Computed values

formula	space group	system	method	result
HfPt2S3Se3	#156	-	vdW-DF-C09	V/N 20.5 Å³ per atom
V3MnO8	Cm	-	r2SCAN meta-GGA	average DOS within approximately ±0.4 eV of the Fermi level 0.201 states/eV per atom; spin polarization near EF 99.25 %; largest local spin magnetic moment μ_spin 3.470 μB
Ag-Au-Al compound Ag4Au4Al	#8	+2% isotropic strain within the (001) plane	HSE06 hybrid DFT	V/N 17.4 Å³ per atom
titanium telluride Ti2Te3	#148	(10-10) in-plane biaxial strain of +3%, no out-of-plane cell relaxation	PET-OMat-S (machine-learned potential)	E_strained − E_unstrained 15.16 meV per atom; mean in-plane normal stress in the tension-positive convention 3.063 GPa